crystal, system, method, remark, "infrared intensity (per cell, field normal to the surface) [km/mol]"
(101) surface of α-cristobalite SiO₂ with 4.9 Q³ silanols/nm², "band of the bend of OH bonded to Si (mixed with the Si-O stretch of OH bonded to Si; the lower in wavenumber of 2 such; 4 modes per cell) at the reacting site before the step O-H* + SiMe3Cl → O-SiMe2Cl* + CH4, 1.6 nm² per periodic cell", DFT-PBEsol, not checked against measurements, 320